First-principles data

Calculations on the (1-10) surface of Cu2ZnSnSe3S (P1) (ending in CuSnSeS over CuSe) with r2SCAN meta-GGA yield a vacuum work function of 5.3 eV.